Calculated properties

HISS predicts that the point defect Ta_i in wurtzite gallium nitride (net spin 0 μB at charge +5 and 1 μB at charge +4) (remark: the same atoms are lower as another defect; an unsure charge correction; from an extrapolated curve; such barriers missed their lab check, and real ones can be far lower) has a classical electron capture barrier at charge +5 from the configuration coordinate diagram of 1.55 eV.

HSE06 gives the point defect C_i in monoclinic zirconia in P21/c, no. 14 (net spin 0 μB at charge +4 and 1 μB at charge +3, in a metastable form at charge +3) (remark: one charge is never the lowest (negative U); the host also self-traps holes; such barriers missed their lab check, and real ones can be far lower) a classical hole capture barrier at charge +3 from the configuration coordinate diagram of 0.17 eV and a ΔEb for h⁺ capture (Marcus), initial charge state +3 of 0.28 eV.

HSE06 gives the Ge_Si-S_C associate in 4H-silicon carbide (on the hexagonal site of C and the hexagonal site of Si, net spin 0 μB at charge +2 and 1 μB at charge +1) (remark: the pair isn't bound at some charges; from an extrapolated curve; such barriers missed their lab check, and real ones can be far lower) a classical electron capture barrier at charge +2 from the configuration coordinate diagram of 0.12 eV.

r²SCAN predicts that Au on Si's site next to interstitial C in diamond cubic Si in Fd-3m (net spin 1 μB at charge 0 and 0 μB at charge -1) (remark: the spin is unsure; the same atoms are lower as another defect; may be a broken-symmetry spin state; from an extrapolated curve; such barriers missed their lab check, and real ones can be far lower) has a classical electron capture barrier at charge 0 from the configuration coordinate diagram of 0.34 eV.

DD-r2SCAN predicts that the point defect Pd_Ga in ZB gallium arsenide (net spin 2 μB at charge +1 and 3 μB at charge 0) (remark: the spin is unsure; from an extrapolated curve; such barriers missed their lab check, and real ones can be far lower) has a classical hole capture barrier at charge 0 from the configuration coordinate diagram of 0.03 eV.

HSE06 predicts that a vanadium-for-titanium substitution in rutile titanium dioxide (net spin 0 μB at charge +1 and 1 μB at charge 0) (remark: depends on the cell's size; the host also self-traps holes; such barriers missed their lab check, and real ones can be far lower) has a classical hole capture barrier at charge 0 from the configuration coordinate diagram of 0.10 eV and a ΔEb for h⁺ capture (Marcus), initial charge state 0 of 0.03 eV.

DD-r2SCAN predicts that As on Ga's site in zinc-blende GaP in F-43m (net spin 1 μB at charge +1 and 0 μB at charge 0) (remark: such barriers missed their lab check, and real ones can be far lower) has a classical electron capture barrier at charge +1 from the configuration coordinate diagram of 1.53 eV, a Marcus electron-capture barrier, q = +1 of 1.40 eV, a classical hole capture barrier at charge 0 from the configuration coordinate diagram of 2.07 eV and a ΔEb for h⁺ capture (Marcus), initial charge state 0 of 1.43 eV.

DD-r2SCAN predicts that the In_Zn-V_O associate in wurtzite zinc oxide (net spin 0 μB at charge +3 and 1 μB at charge +2, in a metastable form at charge +3) (remark: one charge is never the lowest (negative U); the pair isn't bound at some charges; one vibration describes it poorly; from an extrapolated curve; such barriers missed their lab check, and real ones can be far lower) has a classical electron capture barrier at charge +3 from the configuration coordinate diagram of 0.25 eV.

r²SCAN predicts that the point defect Na_Al in α-alumina in R-3c, no. 167 (net spin 2 μB at charge 0 and 1 μB at charge -1) (remark: less sure for a partly filled level; from an extrapolated curve; such barriers missed their lab check, and real ones can be far lower) has a classical hole capture barrier at charge -1 from the configuration coordinate diagram of 0.00 eV and a ΔEb for h⁺ capture (Marcus), initial charge state -1 of 0.00 eV.

HISS predicts that B on N's site in BN in F-43m (net spin 1 μB at charge -1 and 0 μB at charge -2) (remark: such barriers missed their lab check, and real ones can be far lower) has a classical electron capture barrier at charge -1 from the configuration coordinate diagram of 0.64 eV and a Marcus electron-capture barrier, q = -1 of 0.65 eV.

DD-r2SCAN predicts that the V_Hf-H_i associate in monoclinic hafnium oxide in P21/c, no. 14 (net spin 1 μB at charge -2 and 0 μB at charge -3) (remark: one charge is never the lowest (negative U); the carrier changes its orbital on the way; the host also self-traps holes; from an extrapolated curve; such barriers missed their lab check, and real ones can be far lower) has a classical hole capture barrier at charge -3 from the configuration coordinate diagram of 0.10 eV.

HSE06 gives the V_O-V_O associate in ordered Hf0.5Zr0.5O2 in Pc, no. 7 (on the O site with 2 Hf + 2 Zr neighbours at a mean 2.19 Å and the O site with 2 Hf + 2 Zr neighbours at a mean 2.19 Å, net spin 0 μB at charge 0 and 1 μB at charge -1, in a metastable form at charge 0) (remark: one charge is never the lowest (negative U); such barriers missed their lab check, and real ones can be far lower) a classical electron capture barrier at charge 0 from the configuration coordinate diagram of 0.00 eV and a Marcus electron-capture barrier, q = 0 of 0.00 eV.